The band of the bend of OH bonded to three La (mixed with the antisymmetric La-O stretch of O bonded to Hf and three La; skeletal bend at La bonded to eight O; the 4th highest in wavenumber of 4 such; one mode per cell) at the reacting site before the step O-H* + O-HfCl3* → (O)2HfCl2* + HCl (earlier: HfCl4 binds at O-H and loses Cl as HCl) on hydroxylated (0001) surface of hexagonal La2O3 with 10.0 OH groups per square nanometer (computational cell 1.2 nm² in area) was studied in rev-vdW-DF2 (remark: such values missed their lab check in r2SCAN+rVV10; one of several forms of this termination; less sure, as it couples to atoms that were held), where its harmonic wavenumber equals 412 cm-1.
The band of the antisymmetric N-H stretch of NH2 bonded to Si (the lower in wavenumber of 2 such; one mode per cell) at the reacting site before the step N-H* + SiMe3(NMe2) → N-SiMe3* + HNMe2 on a-Si3N4 with NH2 and NH surface densities of 4.3 and 4.3 nm⁻² (computational cell 1.2 nm² in area) was studied in rev-vdW-DF2 (remark: such values missed their lab check in r2SCAN+rVV10; one small patch, and a learned potential made the glass), where its harmonic wavenumber equals 3451 cm-1.
Within PBEsol at r²SCAN's lattice, a zirconium atom occupying a hafnium lattice site neighboring the hydrogen interstitial in HfO2 in Pca2_1 (charge -1, C1 symmetry, local vibrational mode: the highest of 3) is found to have a harmonic wavenumber of 1504 cm-1.
The band of the bend of OH bonded to two Zn (the higher in wavenumber of 2 such; one mode per cell) at the reacting site before the step O-H* + Si(OEt)4 → O-Si(OEt)3* + EtOH on OH-terminated amorphous InGaZnO4 (6.9 OH nm⁻²) (computational cell 1.2 nm² in area) was studied in rev-vdW-DF2 (remark: such values missed their lab check in r2SCAN+rVV10; one small patch, and a learned potential made the glass), where its harmonic wavenumber equals 711 cm-1.
B on Ga's site next to interstitial N in wurtzite GaN in P63mc (charge +3, Cs symmetry, local vibrational mode: the 2nd highest of 13) was studied in RPBE at r²SCAN's lattice, where its harmonic wavenumber equals 1177 cm-1.
A gain peak (mostly the antisymmetric C-H stretch of CH3 bonded to N; the higher in wavenumber of 2 such) in the infrared difference spectrum (after less before, reacting groups only, field normal to the surface, 20 cm-1 line width) of the step S-H* + Hf(NMe2)4 → S-Hf(NMe2)3* + HNMe2 on dimerized Ge(100)-(2×1) slab with one Ge–SH and one Ge–H bond per dimer (all Ge–SH on the same side of the row) (computational cell 1.3 nm² in area) was studied in r²SCAN+rVV10 (remark: the product may have lower forms), where its harmonic wavenumber equals 3085 cm-1.
Within r²SCAN+rVV10, the band of the umbrella of GeH3 bonded to Si (2 modes per cell) at the reacting site after the step Ge2H6(g) → GeH3* + GeH3* (at two top atoms that face each other across a trough (bare Si and bare Si)) on otherwise hydrogen-terminated Si(110) surface (computational cell 1.3 nm² in area) (remark: the product may have lower forms) is found to have a harmonic wavenumber (intensity-weighted mean) of 775 cm-1 and a harmonic wavenumber with D in place of H of 556 cm-1.
The band of the twist of CH2 bonded to C and Si (mixed with the rock of CH3 bonded to C; one mode per cell) at the reacting site after the step O-H* + Si(nPr)Cl3 → O-Si(nPr)Cl2* + HCl on hydroxylated α-Al2O3(0001), with 15.3 bridging OH per nm² (1.4 nm² cell) was studied in rev-vdW-DF2 (remark: such values missed their lab check in r2SCAN+rVV10; the product may have lower forms), where its harmonic wavenumber equals 997 cm-1.
Si on Y's site next to interstitial H in cubic Y2O3 in Ia-3 (charge 0, C3 symmetry, local vibrational mode: the 3rd highest of 4, 2-fold degenerate) was studied in r²SCAN (remark: its lab check passed, but had no case like this; the structure may be metastable in r2SCAN), where its harmonic wavenumber equals 797 cm-1 and its harmonic wavenumber (³⁰Si in place of ²⁸Si at the defect's Si) equals 785 cm-1.
Antisite silicon on the carbon sublattice neighboring antisite silicon on the carbon sublattice in 4H-SiC in P6_3mc (4H polytype, charge +2, Cs symmetry, local vibrational mode: the 2nd highest of 3, mostly of atoms other than the defect's Si, in a phonon gap) was studied in PBEsol at r²SCAN's lattice (remark: its lab check passed, but had no case like this), where its harmonic wavenumber equals 641 cm-1.
The band of the rock of CH3 bonded to Si (the highest in wavenumber of 3 such; 3 modes per cell) at the reacting site before the step O-SiMe3* + Al2Me6 → O-Al2Me5* + SiMe4 (earlier: SiMe3(NMe2) binds at O-H and loses NMe2 as HNMe2) on α-cristobalite SiO2(101) slab bearing 4.9 single silanols (≡Si-OH) per square nanometer of surface (computational cell 1.6 nm² in area) was studied in PBEsol (remark: such values missed their lab check in r2SCAN+rVV10), where its harmonic wavenumber (intensity-weighted mean) equals 832 cm-1.
The band of the Mo-Cl stretch of Cl bonded to Mo and Ti (mixed with the motion of the slab's own bonds; 2 modes per cell) at the reacting site after the step MoO2Cl2 → MoO2Cl* + Cl* on bare TiN(100) (1.2 nm² cell) was studied in PBEsol (remark: such values missed their lab check in r2SCAN+rVV10; the product may have lower forms; less sure, as it couples to atoms that were held), where its harmonic wavenumber (intensity-weighted mean) equals 341 cm-1.
Within PBEsol, the band of the C-C stretch of CH3 bonded to C (the 3rd highest in wavenumber of 4 such; one mode per cell) at the reacting site after the step SiH3(NiPr2) → SiH3* + NiPr2* on bare Ru(0001) (1.0 nm² cell) (remark: such values missed their lab check in r2SCAN+rVV10; the product may have lower forms) is found to have a harmonic wavenumber of 828 cm-1.
A lanthanum atom occupying a hafnium lattice site neighboring the hydrogen interstitial in ZrHfO4 in Pc (polar orthorhombic phase, Hf and Zr in alternate (001) planes, charge -2, C1 symmetry, local vibrational mode: the 3rd highest of 3) was studied in RPBE at r²SCAN's lattice, where its harmonic wavenumber equals 1149 cm-1.
Within rev-vdW-DF2, the band of the rock of CH3 bonded to N (mixed with the antisymmetric deformation of CH3 bonded to N; the highest in wavenumber of 3 such; 4 modes per cell) at the reacting site after the step Ti(NMe2)4 → Ti(NMe2)3* + NMe2* on uncovered (111) face of iridium (computational cell 1.0 nm² in area) (remark: such values missed their lab check in r2SCAN+rVV10; the product may have lower forms) is found to have a harmonic wavenumber (intensity-weighted mean) of 1221 cm-1.
Cl on Te's site next to interstitial H in zinc-blende CdTe in F-43m (charge 0, Cs symmetry, local vibrational mode: the highest of 4, an asymmetric Cd-H-Cd stretch) was studied in r²SCAN (remark: rough, as the stretch pulls hard on its neighbours), where its harmonic wavenumber equals 1439 cm-1, its harmonic wavenumber (64-site cell, one k-point) equals 1431 cm-1 and its harmonic wavenumber (D in place of the defect's H) equals 1019 cm-1.
Within HSE06 at r²SCAN's lattice, Be on Al's site next to O on N's site in wurtzite AlN in P63mc (charge 0, Cs symmetry, local vibrational mode: the only one, in a phonon gap) (remark: its lab check passed, but had no case like this) is found to have a harmonic wavenumber of 594 cm-1.
The band of the antisymmetric Mo-F stretch of F bonded to Mo and Rh (the lower in wavenumber of 2 such; one mode per cell) at the reacting site after the step MoF6 → MoF5* + F* on uncovered (111) face of rhodium (computational cell 1.0 nm² in area) was studied in rev-vdW-DF2 (remark: such values missed their lab check in r2SCAN+rVV10; the product may have lower forms), where its harmonic wavenumber equals 381 cm-1.
Within RPBE at r²SCAN's lattice, N on S's site in zinc-blende ZnS in F-43m (charge -1, Td symmetry, local vibrational mode: the 2nd highest of 2, mostly of atoms other than the defect's N, in a phonon gap) (remark: its lab check passed, but had no case like this) is found to have a harmonic wavenumber (64-site cell, one k-point) of 238 cm-1.
A beryllium atom occupying an indium lattice site neighboring an oxygen atom occupying a phosphorus lattice site in zincblende InP in F-43m (charge +2, Cs symmetry, local vibrational mode: the 2nd highest of 8 found about its light atoms) was studied in r²SCAN, where its harmonic wavenumber equals 796 cm-1, its harmonic wavenumber (64-site cell, one k-point) equals 795 cm-1 and its harmonic wavenumber (¹⁸O in place of ¹⁶O at the defect's O) equals 783 cm-1.
Within r²SCAN, a carbon atom occupying a sulfur lattice site neighboring a rhenium atom occupying a molybdenum lattice site in 2H-MoS2 in P6_3/mmc (2H polytype, at the measured lattice, charge +1, Cs symmetry, local vibrational mode: the 2nd highest of 3, mainly a stretch of Re-C) is found to have a harmonic wavenumber of 625 cm-1 and a harmonic wavenumber (¹³C in place of ¹²C at the defect's C) of 602 cm-1.
Within r²SCAN+rVV10, a gain peak (mostly the C-O stretch of CO bonded to Mo; the 2nd highest in wavenumber of 3 such) in the infrared difference spectrum (after less before, reacting groups only, field normal to the surface, 20 cm-1 line width) of the step Mo(CO)6 → Mo(CO)5* + CO* on uncovered (111) face of copper (computational cell 0.9 nm² in area) (remark: such values missed their lab check in r2SCAN+rVV10; the product may have lower forms) is found to have a harmonic wavenumber of 2032 cm-1.
A nitrogen atom occupying an oxygen lattice site neighboring a nitrogen atom occupying an oxygen lattice site in alpha-quartz GeO2 in P3_121 (charge +1, C1 symmetry, local vibrational mode: the 3rd highest of 5, in a phonon gap) was studied in RPBE at r²SCAN's lattice (remark: its lab check passed, but had no case like this), where its harmonic wavenumber equals 734 cm-1.